LDA predicts that As substituting for Sb (3-fold site) in KV3Sb5 in P6/mmm (1 in 15) (remark: doubtful: it includes the strain energy of another functional's geometry) has a substitution energy of -0.4 eV.
PBEsol gives a substitutional Li atom (site 2 of 2) in 4H-metallic silver in #194 (on 1 of 36 sublattice sites) a density of states within about 0.4 eV of the Fermi level of 0.281 states/eV per atom.
HISS predicts that BaLa8Ir4 in #2 has a density of states within about 0.4 eV of the Fermi level of 0.707 states/eV per atom.
PET-OMat-S (machine-learned potential) predicts that Co6Ga5Al in #65 has an energy of formation of -0.3 eV/atom.
PBEsol gives HfAg in #129 a volume of 19 Å³/atom.
SevenNet-0 (machine-learned potential) predicts that a neutral F vacancy in AgF2H in #166 (32 atoms per supercell, pure elements as reference) has a defect formation energy of 3.4 eV.
evGW0@r²SCAN predicts that SnGeSiC7 in #8 has a calculated band gap of 0.8 eV.
vdW-DF-C09 predicts that an Al-for-Ir substitution in Ca4IrO6 in #167 (on 1 of 4 sublattice sites) has a calculated widest gap near the Fermi level of 2.663 eV and a calculated gap between filled and empty levels of 0.000 eV.